Simulation summary

1. VOCl₃ + H₂O₂ → VO(OOH)Cl₂ + HCl (gas-phase protonolysis): ωB97M-V//ωB97X-D3(BJ) (remark: this method missed its lab check on activation energies) activation enthalpy at 298 K (from separated reactants, singlet path) 45.5 kJ/mol
2. thorium diffusion along the CSL heterointerface of Ir(111) and Al-terminated α-phase Al₂O₃(0001), domain-matched at 3:1 surface unit cells, 30° twist, Al₂O₃ carrying strains of -1.1% and -1.1%: GGA-PBEsol (remark: the same calculation in r2SCAN missed its lab check; an idealized interface; the cell's two interfaces act on each other across the thin layer) migration barrier of the pair of substitutional Th and a vacancy on Ir sites (along [-101]) 3.18 eV, migration barrier of the pair of substitutional Th and a vacancy on Ir sites (along [1-21]) 3.18 eV
3. a-SiO₂ with 4.1 surface OH sites per nm², band of the scissor of CH2 bonded to two C (2 modes per cell) at the reacting site after the step O-H* + SiMe3(NC4H8) → O-SiMe2(NC4H8)* + CH4, in-plane cell area of 1.5 nm²: rev-vdW-DF2 (remark: such values missed their lab check in r2SCAN+rVV10; one small patch, and a learned potential made the glass; the product may have lower forms) harmonic wavenumber (intensity-weighted mean) 1439 cm-1
4. N-precovered Ir(111) (3.9 N per nm²) with adsorbed CH₂CCHC, in-plane cell area 1.03 nm²: rev-vdW-DF2 shortest bond from adsorbate C to surface Ir 1.99 Å, longest C-C bond length within the adsorbate 1.47 Å, longest C-H bond length within the adsorbate 1.10 Å
5. Ga₂O₃ in the amorphous state, O atom (bonded to 3 Ga; 2.46 Å from the defect) at an O vacancy (charge +2; the missing O was bonded to 4 Ga; nearest metals Ga at 2.1 Å, Ga at 2.2 Å, Ga at 2.3 Å, Ga at 2.5 Å and Ga at 3.4 Å): LAK on r2SCAN geometries (remark: such values missed their lab check; a learned potential made the glass) quadrupole coupling C_Q of ¹⁷O 5.36 MHz
6. TaN (space group P-62m), Zn migration by the interstitial mechanism: optB86b-vdW on r2SCAN geometries (remark: not checked against measurements) migration barrier (along [001]) 2.59 eV, migration barrier (in all three dimensions) 2.86 eV, energy of the true interstitial above the lowest form, where it takes a host atom's site 1.27 eV, migration barrier as a true interstitial, never resting on a host atom's site 1.33 eV
7. Si-N bond-breaking reaction in wet etching of silicon nitride by aqueous H₃PO₄ plus H₃O⁺ (cluster model SiF₃-NHSiH₃), 3 additional explicit water molecules, 1 M preassociated etchant, associative pathway: LC-ωPBE-D3(BJ)/SMD//B3LYP-D4 (remark: this method missed its lab check) Gibbs energy of the fourth transition state relative to the separated reactants (Si-N breaks and H transfer, 25 °C) 22.5 kJ/mol, Gibbs energy of the product complex relative to the separated reactants (25 °C) -36.9 kJ/mol
8. monoclinic HfO2(001) on amorphous SiO2, O atom (bonded to 2 Hf at 1.92 to 1.97 Å with an angle of 109°; 3.2 Å from the defect's centre; 0.3 Å into the monoclinic HfO2 from the interface) at an O vacancy (charge -2; 3.5 Å into the monoclinic HfO2 from the interface) in a stack: PBEsol ΔSCF on HSE06 geometries (remark: atoms' shifts narrowly missed their lab check; one small model of the interface) core-level O 1s binding-energy shift (relative to the mean line inside the monoclinic HfO2 without the defect) -1.59 eV, initial-state part of the O 1s shift (relative to the mean line inside the monoclinic HfO2 without the defect) -1.31 eV, final-state (screening) part of the O 1s shift (relative to the mean line inside the monoclinic HfO2 without the defect) -0.28 eV